Computed values

crystal & space group & case & theory & remark & result \\
\hline
padmaite (PdBiSe) & - & - & DFT-r2SCAN & - & enthalpy of formation -0.40 eV/atom \\
ScTe3 & - & sheet & DFT-r2SCAN & - & DOS near E$_F$ (about ±0.4 eV) 0.247 states/eV per atom \\
hexagonal Lu$_2$O$_2$Se (lutetium oxyselenide) & P6$_3$/mmc, hexagonal & - & vdW-DF-cx & - & hole effective mass (harmonic mean over directions) 0.672 m₀ \\
orthorhombic Au2 Ba1 Se4 Si1 & I222, orthorhombic & neutral silicon-on-gold antisite, calculated in a cell of 32 atoms & DFT-r2SCAN & - & net spin magnetic moment per cell 1 Bohr magnetons; maximum atom-resolved spin moment 0.186 Bohr magnetons \\
In3Ga5Se6S2 & P3m1 & neutral Ga-on-In antisite (site 3 of 3), 48-atom cell, from the pure elements & DFT-r2SCAN & doubtful: it includes the strain energy of another functional's geometry & E$_f$ -0.25 eV \\
orthorhombic Al1 As1 Ga2 N2 & Imm2, orthorhombic & - & DFT-PBEsol & - & lowest Γ-point phonon frequency excluding acoustic modes (imaginary reported as negative) 99.42 1/cm \\
tetragonal Ga2 In1 Zr2 & P4/mbm, tetragonal & germanium replacing gallium, 1/12 substitution & r²SCAN+SOC & - & DOS near E$_F$ (about ±0.4 eV) 0.483 states/eV per atom \\
Rb3KZn2Ge2 & Pm & neutral H interstitial, 32-atom cell & DFT-r2SCAN & doubtful & net spin magnetic moment per cell 0.250 Bohr magnetons; maximum atom-resolved spin moment 0.010 Bohr magnetons \\